Simulation summary

Task: estimate the DFT (LDA) result for the (010) surface plane of LaPdIn2 intermetallic (#63).
Answer: surface energy 1.0 J/m2

Q: What does DFT (r2SCAN) give for the (112) surface of Ag2CuSbTe4 (I-42m)?
A: The surface energy is 0.2 J/m2.